Simulation summary

Y2ZrC2 [P-3m1] / r2SCAN meta-GGA / E_f -0.62 eV/atom
YNiF5 [C2/c] / r2SCAN+U / magnetic moment per atom 0.00 μB per atom
ordered In0.25Al0.75N [Pmn21] / DD-RSH-CAM with spin-orbit coupling / calculated band-gap energy 4.56 eV
Tm6C3Te2 [C2/m] / r2SCAN+rVV10 / mass per unit volume 8.98 g/cm3 / decomposition energy (negative if stable) 5 meV/atom / electronic density of states at the Fermi level N(E_F) 0.30 per eV per atom
La2WO6 [Ccce] / r2SCAN meta-GGA / mass per unit volume 6.84 g/cm3 / decomposition energy (negative if stable) 17 meV/atom / cohesive energy per atom 6.91 eV/atom
lithium iron(III) oxide [Cmc21], (010) surface / r2SCAN meta-GGA / E_surf 1.40 J/m2
PtPb [P63/mmc], (10-10) surface, slab: large / r2SCAN meta-GGA / r²SCAN adsorption energy of H -0.38 eV / r²SCAN adsorption energy of S -0.47 eV / r2SCAN adsorption energy of H relative to that of S 0.09 eV
Na2MgB4 [R-3m] / r2SCAN meta-GGA / volume 13.0 Å3/atom
Y2Zn3 [Cmcm], (170) surface / r2SCAN meta-GGA / workfunction 3.60 eV
BaSi2O5 [Pnma] / HSE06 hybrid DFT / calculated band-gap energy 6.61 eV
CaPd3O4 [Pm-3n], elements: metals / r2SCAN meta-GGA / lowest E_f (antisite pair) 4.00 eV
NaPtAsS2 [Pca21] / r2SCAN meta-GGA / absolute CBM offset between spin channels 0.00 eV / energy separation to the next conduction band at the CBM 0.50 eV / smallest energy separation to the next band among states near the valence band maximum 0.00 eV / m_h* along the lightest direction 1.63 m₀ / effective hole mass m_h* along the direction of largest mass 16.25 m₀ / splitting between the spin-up and spin-down valence band maxima 0.00 eV
CoIrSi2 [P21/m], (101) surface, spin-paired calculation / r2SCAN meta-GGA / E_surf 2.16 J/m2
Ta3VP4 [Pmm2], (013) surface / r2SCAN meta-GGA / E_surf 2.36 J/m2
ZnSbSe2S [P-3m1] / r2SCAN+rVV10 / mass per unit volume 5.16 g/cm3 / cohesive energy per atom 3.02 eV/atom / electronic density of states at the Fermi level N(E_F) 0.292 per eV per atom
LiMgMnIn12Al2As16 [Fmm2], (010) surface / RPBE / H adsorption energy (RPBE) -0.40 eV / OH adsorption energy (RPBE) -0.82 eV / energy of adsorption of H minus that of OH using the Hammer–Hansen–Nørskov revised PBE (RPBE) functional 0.43 eV